| compound | space group | theory | result |
|---|---|---|---|
| Mg3Si4O12H2 | P-1, triclinic | r2SCAN+rVV10 | electron mass within layers 0.48 m_e; electron density of states mass 0.49 m_e; effective density of conduction states at 300 K 8.7e+18 per cm³; distance to the next conduction band 1.41 eV; hole mass 6.9 m_e; hole mass within layers 4.7 m_e |
| ZrTiPdAu | P4mm | r²SCAN | plasma frequency 3.18 eV; rms Fermi velocity 3.71 ×10⁵ m/s; resistivity times mean free path 19.2 ×10⁻¹⁶ Ω m²; lowest plasma frequency 2.67 eV; highest plasma frequency 3.41 eV; resistivity times mean free path along best axis 17.0 ×10⁻¹⁶ Ω m² |